| compound | space group | method | result | experiment |
|---|---|---|---|---|
| cubic calcium zinc silicide CaZnSi | #216 | DFT (r2SCAN) | density 3.53 g/cc; decomposition energy (negative if stable) 239 meV/atom; cohesive energy 3.03 eV/atom; total density of states (TDOS) at E_F 0.09 per eV per atom | - |
| orthorhombic ordered GaI0.5Br0.5 | #38 | r2SCAN+rVV10 | density 4.51 g/cc; decomposition energy (negative if stable) 0 meV/atom; cohesive energy 2.75 eV/atom | - |
| Th2TcOs | Fm-3m | DFT (r2SCAN) | density 13.77 g/cc; decomposition energy (negative if stable) 202 meV/atom; cohesive energy 6.64 eV/atom; total density of states (TDOS) at E_F 0.55 per eV per atom | - |
| rhombohedral KBrO3 | #160 | DFT (r2SCAN) | density 3.28 g/cc; decomposition energy (negative if stable) 145 meV/atom; cohesive energy 2.81 eV/atom | density 3270 kg/m³ (291 K) |
| tetragonal intermetallic Pt5PbSn | #123 | DFT (r2SCAN) | density 17.12 g/cc; decomposition energy (negative if stable) 88 meV/atom; cohesive energy 5.15 eV/atom; total density of states (TDOS) at E_F 0.16 per eV per atom | - |
| tetragonal Ca4ICl3F4 | #99 | vdW-DF3-opt2 | density 3.33 g/cc; decomposition energy (negative if stable) 26 meV/atom | - |
| orthorhombic YRu2SiC | #63 | DFT (r2SCAN) | density 7.36 g/cc; decomposition energy (negative if stable) -75 meV/atom; cohesive energy 6.49 eV/atom; total density of states (TDOS) at E_F 0.45 per eV per atom | - |
| tetragonal BaMnSbF | #129 | r2SCAN+rVV10 | density 5.72 g/cc; decomposition energy (negative if stable) -54 meV/atom; cohesive energy 4.44 eV/atom | - |
| rhombohedral GaTiO3I | #148 | DFT (r2SCAN) | density 3.77 g/cc | - |
| Hg4TaCl6 | C2/m | r2SCAN+rVV10 | density 6.88 g/cc; decomposition energy (negative if stable) -17 meV/atom; cohesive energy 2.80 eV/atom; total density of states (TDOS) at E_F 0.07 per eV per atom | - |
| tetragonal intermetallic LiPd | #141 | DFT (r2SCAN) | density 6.84 g/cc; decomposition energy (negative if stable) 84 meV/atom; cohesive energy 3.17 eV/atom; total density of states (TDOS) at E_F 0.35 per eV per atom | - |
| hexagonal barium tantalum sulfide BaTaS3 | #194 | vdW-DF-cx | density 6.10 g/cc; decomposition energy (negative if stable) -16 meV/atom; total density of states (TDOS) at E_F 0.26 per eV per atom | density 5.8 g/cm³ (hexagonal, BaVS3 type) |
| half-Heusler ScNiBi | F-43m | r2SCAN+rVV10 | density 8.78 g/cc; decomposition energy (negative if stable) -143 meV/atom; cohesive energy 4.60 eV/atom | - |
| tetragonal cesium palladium hydride Cs2PdH4 | #139 | DFT (r2SCAN) | density 3.60 g/cc; decomposition energy (negative if stable) -29 meV/atom; cohesive energy 2.46 eV/atom | - |
| SnICl | P21/m | rev-vdW-DF2 | density 4.88 g/cc; decomposition energy (negative if stable) 17 meV/atom | - |
| tetragonal AgGaGeSe4 | #82 | DFT (r2SCAN) | density 5.15 g/cc; decomposition energy (negative if stable) -3 meV/atom; cohesive energy 3.26 eV/atom | AgGaGeSe4 (tetragonal, I-42d): density 5.389 g/cm³ (calculated from X-ray cell) |
| orthorhombic ordered CsSn0.5Ge0.5Br3 | #38 | r2SCAN+rVV10 | density 4.24 g/cc; decomposition energy (negative if stable) 22 meV/atom; cohesive energy 3.09 eV/atom | - |
| orthorhombic lead tin fluoride Pb2SnF6 | #26 | r2SCAN+rVV10 | density 7.54 g/cc; decomposition energy (negative if stable) 29 meV/atom; cohesive energy 4.19 eV/atom | - |
| trigonal LaY2SnPo2 | #164 | r2SCAN+rVV10 | density 7.22 g/cc; decomposition energy (negative if stable) 14 meV/atom; cohesive energy 4.79 eV/atom; total density of states (TDOS) at E_F 0.36 per eV per atom | - |
| Tc6Sn2Sb3As9 | C2 | r2SCAN+rVV10 | density 8.61 g/cc; decomposition energy (negative if stable) 2 meV/atom; cohesive energy 4.40 eV/atom | - |
| tetragonal barium strontium iodide Ba2SrI6 | #139 | r2SCAN+rVV10 | density 4.58 g/cc; decomposition energy (negative if stable) 46 meV/atom; cohesive energy 3.68 eV/atom | - |
| tetragonal K2NaBP2 | #127 | r2SCAN+rVV10 | density 1.77 g/cc; decomposition energy (negative if stable) 61 meV/atom; cohesive energy 3.19 eV/atom | - |
| cubic intermetallic YMgPd2 | #225 | DFT (r2SCAN) | density 7.14 g/cc; decomposition energy (negative if stable) 28 meV/atom; cohesive energy 4.30 eV/atom; total density of states (TDOS) at E_F 0.48 per eV per atom | - |
| orthorhombic BaIrSiP3 | #63 | DFT (r2SCAN) | density 5.98 g/cc; decomposition energy (negative if stable) 360 meV/atom; cohesive energy 4.54 eV/atom; total density of states (TDOS) at E_F 0.12 per eV per atom | - |